First-principles data

## GeSb2Se2Te2 (R-3m, No. 166), (10-11) face, film 7.1 angstroms in thickness
GGA-PBEsol results
density of states N(E) averaged over approximately E_F ± 0.2 eV: 0.365 states/eV per atom

## MgScPd4Ga2 (R-3m, No. 166), (10-10) face, film 6.4 angstroms in thickness
GGA-PBEsol results
density of states N(E) averaged over approximately E_F ± 0.2 eV: 0.512 states/eV per atom

## InSn2, film with its surfaces parallel to the (001) planes, roughly 7 angstroms thick
WC results
remark: doubtful
density of states N(E) averaged over approximately E_F ± 0.2 eV: 0.692 states/eV per atom

## Rb4PtAs2 (R-3m), (11-20) surface, 14.5 Å film
HSE06 hybrid DFT results
density of states N(E) averaged over approximately E_F ± 0.2 eV: 0.630 states/eV per atom